Computed values

orthorhombic Ta3N5, Ag_{Ta} defect, on the 8f site with 6 N neighbours at a mean 2.09 Å | DFT-r2SCAN | distance from the Ag atom to its nearest neighbour, N (charge +4): 2.07 Å | displacement of the Ag atom from the lattice site (charge +4): 0.10 Å | distance from the Ag atom to its nearest neighbour, N (charge +2): 2.23 Å | displacement of the Ag atom from the lattice site (charge +2): 1.56 Å | distance from the Ag atom to its nearest neighbour, N (charge -3): 2.06 Å | displacement of the Ag atom from the lattice site (charge -3): 0.13 Å